{"formula": "alpha-Al2O3", "sg": "R-3c", "case": "Hf on Al's site next to a vacancy of O, charge 0, spin 1/2, about C1 symmetry, nucleus: O with 4 Al at 1.86 to 2.02 Å, 3.01 Å from the atom with the most spin", "xc": "r2SCAN on HSE06 geometries", "¹⁷O quadrupole coupling constant [MHz]": 2.52, "Voronoi spin population of the atom [electrons]": 0.030}
{"formula": "monoclinic ZrO₂", "sg": "No. 14", "case": "complex formed by an O vacancy and Nb replacing Zr, charge 0, spin 1/2, on the O site with 4 Zr at a mean 2.21 Å, about C1 symmetry, nucleus: O with 1 Nb at 2.04 Å and 2 Zr at 2.07 to 2.14 Å, 2.04 Å from the atom with the most spin", "xc": "DD-PBE0 on HSE06 geometries", "remark": "the sign means little, as η is near 1", "¹⁷O quadrupole coupling constant [MHz]": -1.45}
{"formula": "HfO2", "sg": "Pca21", "case": "In on Hf's site, charge 0, spin 1/2, about C1 symmetry, nucleus: O with 2 Hf at 2.04 to 2.14 Å, 1 O at 2.32 Å and 1 In at 2.47 Å, with the most spin", "xc": "r2SCAN on HSE06 geometries", "remark": "a lower, rearranged state exists; the electron may be partly the host's own", "¹⁷O quadrupole coupling constant [MHz]": -8.40, "Voronoi spin population of the atom [electrons]": 0.485}